Task: estimate the DFT-PBEsol result for a neutral Ge-on-Si antisite (next to 4 Ge, 1 Mo, 1 Si and 4 W) in W2MoGe2Si4 (Fmm2) (27-atom cell).
Answer: density of electronic states g(E) within roughly 0.4 eV on either side of the Fermi level 0.170 states/eV per atom